Task: estimate the r2SCAN on r2SCAN+rVV10 geometries result for a surface O atom (bonded to 3 Ir; 1.1 Å below the surface's top heavy atom; one of 12 alike) of bare IrO2(110) (remark: the thin slab distorts).
Answer: Bader charge of O (ground state) -0.87 e, Bader charge of O (with the core hole, counting its charge) -0.63 e and range of the initial-state O 1s shifts over the like atoms (highest less lowest) 0.14 eV

Q: What does GGA-PBEsol give for copper atoms randomly occupying aluminum lattice sites in RhAl in Pm-3m (defect-to-lattice-site ratio 6.1:100, corresponding to 12% of the aluminum positions)?
A: The density of states at the Fermi level is 0.21 states/(eV atom).

Q: What does r²SCAN give for Ga on Zn's site next to interstitial O in InGaZnO4 in P2/m (Ga and Zn ordered in rows, charge -1, C1 symmetry, local vibrational mode: the only one found about its light atoms) (remark: its lab check passed, but had no case like this; further local modes may be missing)?
A: The isotope shift of the harmonic wavenumber (¹⁸O in place of ¹⁶O at the defect's O) is -32.8 cm-1.

Q: What does HSE06 at r2SCAN's lattice give for the N-W pair (NO–WHf) in ordered Hf0.5Zr0.5O2 in Pc (polar orthorhombic phase, Hf and Zr in alternate (001) planes, charge +1, at a 3-fold site of O, C1 symmetry, local vibrational mode: the only one, mainly a stretch of W-N) (remark: its lab check passed, but had no case like this)?
A: The harmonic wavenumber is 1021 cm-1.

Q: What does r2SCAN-D4//ωB97X-D3(BJ) give for gaseous Cr(acac)3 (name: tris(acetylacetonato)chromium) (remark: not checked against measurements)?
A: The vertical ionization energy is 7.01 eV and the vertical electron affinity is 0.63 eV.

Q: What does ωB97M-V//ωB97X-D3(BJ) give for the ReO2⁻ + Br dissociation channel of electron attachment to an isolated ReO2Br molecule (remark: not checked against measurements)?
A: The thermochemical threshold energy at 0 K is 1.47 eV.

Q: What does rev-vdW-DF2 give for an adlayer of NiCp on Ni-terminated δ-Ni2Si(100) (axes b < a < c) (surface cell area 1.57 nm²)?
A: The work function (0.6 per nm²) is 4.58 eV, the mean Bader charge per adsorbate (0.6 per nm²) is -0.29 e, the work function (1.3 per nm²) is 4.32 eV, the mean Bader charge per adsorbate (1.3 per nm²) is -0.33 e, the work function (2.5 per nm²) is 4.00 eV and the mean Bader charge per adsorbate (2.5 per nm²) is -0.25 e.

Q: What does r2SCAN+rVV10 give for the reaction EtOH → OEt* + H* (by O-H scission; EtOH = ethanol) on clean W(110) surface (1.13 nm² supercell)?
A: The Bader charge of the reacting O atom at the transition state is -1.17 e and the Bader charge of the reacting H atom at the transition state is 0.25 e.